crystal & space group & experiment & functional & remark & formation energy from the elements [eV/atom] \\
\hline
ScInSe2 & #166 & - & PBEsol & - & -1.18 \\
SrAg2SnS4 & I222 & - & PBEsol & - & -0.74 \\
HfRhAl & #62 & - & r2SCAN & - & -0.92 \\
La4Ni3PdZn2 & #8 & - & HSE06 & - & -0.46 \\
RuPt5 & #123 & - & PET-OMAD-S (machine-learned potential) & - & 0.00 \\
Zr8Pd5Pt3Sn2Ge2Si4 & #8 & - & HSE06 & - & -1.03 \\
Au5CuSn6 & #162 & - & PBEsol & - & -0.18 \\
Sb4S3Te3 & P2/m & - & TPSS & doubtful: it includes the strain energy of another functional's geometry & -0.14 \\
Ni6Ge2Si & #189 & - & r2SCAN & doubtful: it includes the strain energy of another functional's geometry & -0.38 \\
Nb4Pt5 & #139 & - & vdW-DF3-opt1 & doubtful: it includes the strain energy of another functional's geometry & -0.50 \\
Ti5Co & #194 & - & BEEF-vdW & doubtful: it includes the strain energy of another functional's geometry & -0.08 \\
Ga2Al3Sb2P3 & Cm & - & r2SCAN & - & -0.46 \\
NiCu2 & #164 & - & LDA & doubtful: it includes the strain energy of another functional's geometry & 0.01 \\
Re3PtFe4 & Fmm2 & - & PET-OMat-S (machine-learned potential) & - & 0.00 \\
Mn2HfWO8 & #65 & - & PBEsol & not the ground state & -2.25 \\
IrRhAl6 & #12 & - & SOGGA11 & - & -0.76 \\
FePbO3 & R-3 & - & rVV10 & doubtful & -1.35 \\
SrAg5Al7 & Imm2 & - & r²SCAN+SOC & doubtful: it includes the strain energy of another functional's geometry & -0.16 \\
Ta2TiSiC4 & #156 & - & r2SCAN & - & -0.17 \\
SnGe5 & #36 & - & TM & doubtful: it includes the strain energy of another functional's geometry & 0.04 \\
SnSi2Ge3C2 & Pmm2 & - & PET-OMat-S (machine-learned potential) & - & 0.51 \\
Ta2WMo2 & #42 & - & HSE06 & doubtful: it includes the strain energy of another functional's geometry & -0.09 \\
CuAgGeS3 & #1 & - & PBEsol+D3(BJ) & doubtful: it includes the strain energy of another functional's geometry & -0.31 \\
Ru2Ni2Cu & #139 & - & BEEF-vdW & doubtful: it includes the strain energy of another functional's geometry & 0.09 \\
TiPtO4 & #109 & - & mBEEF & doubtful: it includes the strain energy of another functional's geometry & -1.98 \\
artroeite (H2PbAlO2F3) & - & - & HSE06 & - & -2.33 \\
NbNi2Si2 & I4/mmm & - & rMS-RPBEl & doubtful: it includes the strain energy of another functional's geometry & -0.58 \\
Hf4TiMoSi4 & #83 & - & r2SCAN & - & -0.83 \\
ordered MoSe1.5Te0.5 & #2 & - & r²SCAN+SOC & doubtful: it includes the strain energy of another functional's geometry & -0.56 \\
ordered Cd0.2Zn0.8Se0.8Te0.2 & #160 & - & HSE06 & - & -0.76 \\
ScZr3In3 & #176 & - & r2SCAN & - & -0.33 \\
BaSiF6 (barium silicofluoride) & #225 & BaSiF6 (R-3m): formation enthalpy -2894 kJ/mol, or -3.749 eV/atom (298 K) & SevenNet-0 (machine-learned potential) & - & -3.45 \\